Simulation summary

Task: estimate the r²SCAN result for Rb2Si4O9 (C2/m).
Answer: energy above the convex hull of competing phases 20 meV atom⁻¹

Q: What does r2SCAN+rVV10 give for orthorhombic PdBi (Cmcm)?
A: The energy above the convex hull of competing phases is 34 meV atom⁻¹ and the density of states at the Fermi level is 0.42 per eV per atom.

Task: estimate the r2SCAN+U result for K2FeO3 (C2/c).
Answer: energy above the convex hull of competing phases 13 meV atom⁻¹

Q: What does r2SCAN+rVV10 give for tetragonal LaTe3S (P4/nmm)?
A: The energy above the convex hull of competing phases is 31 meV atom⁻¹ and the density of states at the Fermi level is 0.28 per eV per atom.

Task: estimate the r²SCAN result for Ti3NbN4 (P63/mmc).
Answer: energy above the convex hull of competing phases 9 meV atom⁻¹ and density of states at the Fermi level 0.49 per eV per atom

Task: estimate the r2SCAN+rVV10 result for tetragonal CuHgCdInS4 (I-4).
Answer: energy above the convex hull of competing phases 11 meV atom⁻¹ and cohesive energy (E_coh) 3.21 eV per atom

Q: What does r²SCAN give for monoclinic K5V10O27F (Pm)?
A: The energy above the convex hull of competing phases is 11 meV atom⁻¹.

Task: estimate the r2SCAN+rVV10 result for tellurantimony (Sb2Te3).
Answer: energy above the convex hull of competing phases -36 meV atom⁻¹